## Al7AsCaCdMn11O48Si11 in P1, metal: Ag
r2SCAN+U results
reduction potential vs. Ag: 0.00 V
theoretical Ag capacity of the first reduction plateau: 0 mAh/g